Computed values

We ran HSE06 with spin-orbit coupling where it matters, at 300 K on MgZn2Be3Te6 [I-42d] (carriers: holes) and found that its hole density-of-states effective mass (HSE06) is 0.75 m_e.

When Co4VN5 [I-4] is calculated with r2SCAN meta-GGA, the site magnetic moment (max.) is 1.69 μ_B, the μ_0M_s is 0.00 T, the magnitude of the spin polarisation P at the Fermi energy is 0.00 % and the min(E_non-FM) − E_FM is -55 meV per magnetic atom.

We ran r2SCAN meta-GGA on Bi2ZnO6 [P42/mnm] and found that its net spin moment is 0.0 μB/atom.

We ran r2SCAN meta-GGA on TaO(PO4) [P4/n] and found that its ΔE_f is -2.8 eV atom⁻¹.